Computed values

Within r2SCAN+rVV10//rev-vdW-DF2, an adlayer of CH3C on Al-terminated Ni2Al3(10-11) (1.21 nm² cell) (remark: not checked against measurements; the surface itself rearranges; a forced packing, past saturation) is found to have a mean formation energy per adsorbate (9.9 per nm², against CH4(g) and H2(g)) of 2.55 eV.
Within RPBE//rev-vdW-DF2, an adlayer of RhCp on Rh(100) (1.82 nm² cell) (remark: not checked against measurements; at best metastable in rev-vdW-DF2) is found to have a mean formation energy per adsorbate (4.4 per nm², against Rh(s), CH4(g) and H2(g)) of 6.77 eV.
Within rev-vdW-DF2, an adlayer of dmap on Al/Cu-terminated θ-CuAl2(101) (1.41 nm² cell, dmap: 1-dimethylamino-2-propoxide) (remark: not checked against measurements) is found to have a mean formation energy per adsorbate (0.7 per nm², against CH4(g), H2O(g), NH3(g) and H2(g)) of 2.43 eV, a mean formation energy per adsorbate (1.4 per nm², against CH4(g), H2O(g), NH3(g) and H2(g)) of 2.69 eV, a mean formation energy per adsorbate (2.1 per nm², against CH4(g), H2O(g), NH3(g) and H2(g)) of 2.84 eV and a mean formation energy per adsorbate (4.3 per nm², against CH4(g), H2O(g), NH3(g) and H2(g)) of 3.27 eV.
Within RPBE//rev-vdW-DF2, an adlayer of atomic H on Al/Cu-terminated η2-CuAl(001) (axes b < c < a) (1.23 nm² cell) (remark: not checked against measurements; the surface itself rearranges) is found to have a mean formation energy per adsorbate (12.2 per nm², against H2(g)) of 0.12 eV, a mean formation energy per adsorbate (14.6 per nm², against H2(g)) of 0.12 eV, a mean formation energy per adsorbate (16.2 per nm², against H2(g)) of 0.14 eV and a mean formation energy per adsorbate (20.3 per nm², against H2(g)) of 0.19 eV.
Within r2SCAN+rVV10//rev-vdW-DF2, an adlayer of atomic Ni on Ni/Si-terminated NiSi(010) (axes b < a < c) (1.16 nm² cell) (remark: not checked against measurements; the surface itself rearranges) is found to have a mean formation energy per adsorbate (3.5 per nm², against Ni(s)) of -0.47 eV and a mean formation energy per adsorbate (6.9 per nm², against Ni(s)) of -0.32 eV.
an adlayer of OH on Al/Ru-terminated RuAl(110) (1.01 nm² cell) was studied in r2SCAN+rVV10//rev-vdW-DF2 (remark: not checked against measurements; the slab's lower magnetic state isn't used), where its mean formation energy per adsorbate (1.0 per nm², against H2O(g) and H2(g)) equals -0.86 eV, its mean formation energy per adsorbate (3.9 per nm², against H2O(g) and H2(g)) equals -0.90 eV, its mean formation energy per adsorbate (5.9 per nm², against H2O(g) and H2(g)) equals -0.89 eV, its mean formation energy per adsorbate (7.9 per nm², against H2O(g) and H2(g)) equals -0.81 eV and its mean formation energy per adsorbate (9.9 per nm², against H2O(g) and H2(g)) equals -0.81 eV.
an adlayer of C₂H₅ on the Al-terminated (110) facet of ZrAl₃ in the D0₂₃ structure (1.47 nm² cell) was studied in rev-vdW-DF2 (remark: not checked against measurements), where its mean formation energy per adsorbate (0.7 per nm², against CH4(g) and H2(g)) equals 0.95 eV, its mean formation energy per adsorbate (2.0 per nm², against CH4(g) and H2(g)) equals 0.92 eV, its mean formation energy per adsorbate (4.1 per nm², against CH4(g) and H2(g)) equals 0.97 eV, its mean formation energy per adsorbate (4.8 per nm², against CH4(g) and H2(g)) equals 0.99 eV, its mean formation energy per adsorbate (5.4 per nm², against CH4(g) and H2(g)) equals 1.06 eV and its mean formation energy per adsorbate (6.1 per nm², against CH4(g) and H2(g)) equals 1.14 eV.